DFT results

hydroxylated (1̄11) surface of monoclinic HfO₂ with 2.3 terminal and 2.3 bridging OH groups per nm², C atom (bonded to 2 H and O, and to O of the surface) of intact adsorbed HCHO, adsorbed at a surface density of 0.76 × 10¹⁴ per cm² | r2SCAN ΔSCF on r2SCAN+rVV10 geometries (remark: its lab check passed, but had no case like this; a bond of the surface opens) | core-level C 1s binding energy (from the vacuum level of the adsorbate-free surface, calibrated to one measured line): 292.43 eV
α-cristobalite SiO₂(101) slab terminated by 2.4 Me3SiO and 2.4 OH groups per nm² of surface, C atom (in C10H10Ni; bonded to H and 2 C, and to C of the surface) of reacted NiCp2 (turned into C11H13Ni (with CH3 from the slab, on Si)), adsorbed at a surface density of 0.61 × 10¹⁴ per cm² | PBEsol ΔSCF on r2SCAN+rVV10 geometries (remark: its lab check passed, but had no case like this; one of several forms of this termination; other products may be lower) | core-level C 1s binding energy (from the vacuum level of the adsorbate-free surface, calibrated to one measured line): 289.58 eV